Ti4Rh3 (R-3) by r2SCAN → rms Fermi velocity 2.33 10⁵ m/s, plasma frequency ω$_p$ along a 2.61 eV, unscreened plasma frequency along b 2.61 eV, ω$_p$,c 3.36 eV
L21 GaHfCo$_2$ by r2SCAN → rms Fermi velocity 5.71 10⁵ m/s, plasma frequency ω$_p$ along a 3.87 eV, unscreened plasma frequency along b 3.87 eV, ω$_p$,c 3.87 eV
Zn5Al7 (P-3m1) by r2SCAN → rms Fermi velocity 12.09 10⁵ m/s, plasma frequency ω$_p$ along a 9.02 eV, unscreened plasma frequency along b 9.02 eV, ω$_p$,c 8.05 eV
FeCo4Al3 (P4/mmm) by r2SCAN → rms Fermi velocity 5.33 10⁵ m/s, plasma frequency ω$_p$ along a 3.92 eV, unscreened plasma frequency along b 3.92 eV, ω$_p$,c 3.66 eV
TaNi9Sb2 (P4/mmm) by r2SCAN → rms Fermi velocity 2.55 10⁵ m/s, plasma frequency ω$_p$ along a 2.69 eV, unscreened plasma frequency along b 2.69 eV, ω$_p$,c 1.34 eV
AlGaCo (Pnma) by r2SCAN → rms Fermi velocity 4.11 10⁵ m/s, plasma frequency ω$_p$ along a 3.06 eV, unscreened plasma frequency along b 4.69 eV, ω$_p$,c 2.85 eV
IrCo (P$\bar{6}$m2) by r2SCAN → rms Fermi velocity 5.21 10⁵ m/s, plasma frequency ω$_p$ along a 6.75 eV, unscreened plasma frequency along b 6.75 eV, ω$_p$,c 5.24 eV
scandium trialuminide (ScAl$_3$) (P6$_3$/mmc) by r2SCAN → rms Fermi velocity 6.32 10⁵ m/s, plasma frequency ω$_p$ along a 5.03 eV, unscreened plasma frequency along b 5.03 eV, ω$_p$,c 5.07 eV
CaLaAl (P63/mmc) by r2SCAN → rms Fermi velocity 2.58 10⁵ m/s, plasma frequency ω$_p$ along a 0.67 eV, unscreened plasma frequency along b 0.67 eV, ω$_p$,c 1.29 eV
AlNi$_2$Tb$_2$ (Cmmm) by r2SCAN → rms Fermi velocity 5.30 10⁵ m/s, plasma frequency ω$_p$ along a 5.34 eV, unscreened plasma frequency along b 2.97 eV, ω$_p$,c 4.72 eV
Al$_3$Co$_4$Si (P4/mmm) by r2SCAN → rms Fermi velocity 5.37 10⁵ m/s, plasma frequency ω$_p$ along a 4.40 eV, unscreened plasma frequency along b 4.40 eV, ω$_p$,c 4.59 eV
Al$_2$Gd$_3$ (P4$_2$/mnm) by r2SCAN → rms Fermi velocity 2.58 10⁵ m/s, plasma frequency ω$_p$ along a 1.62 eV, unscreened plasma frequency along b 1.62 eV, ω$_p$,c 2.27 eV